Calculated properties

Formula	Space group	Case	Method	Remark	Result
Sr<sub>4</sub>PdCuZn<sub>2</sub>	P-6m2, hexagonal	-	rVV10	-	lowest optical phonon at the zone centre (negative if imaginary) 19.38 cm⁻¹
NbMnAl	P6<sub>3</sub>/mmc, hexagonal	spin polarisation off	HISS	-	density of states within about 0.4 eV of the Fermi level 0.590 states/eV per atom; energy relative to the ferromagnetic start 3077 meV per Mn atom
NaSbO<sub>2</sub>	C2/c, monoclinic	-	HSE06	doubtful: it relaxed to a cell whose proportions differ from the given one's by over 8%	electron effective mass 0.45 m_e
Pb2ZrSnO6	P4/mmm	-	evGW@r²SCAN	-	computed smallest direct gap 2.901 eV; median energy of the optical transitions 6.773 eV